DFT results

r2SCAN meta-GGA predicts that CuRe2Co3Si3 in Amm2 (remark: doubtful: the cell and its end members may not have kept one structure) has a mixing energy relative to ReCoSi and CuCoSi in the P-62m structure of 86.11 meV atom⁻¹.